DFT results

Calculations on diamond (C) containing 10^20.03 B atoms/cm³ after growth at 1700 °C with r2SCAN (remark: in holes, at the solubility limit) yield a log10 of the doping limit per cm³ of 20.28. With PBEsol, we obtain for SiO2: α-quartz with 1 C, 1 Na and 1 O added, in charge state +1, structure 101113 an energy from the start of 0.78 eV.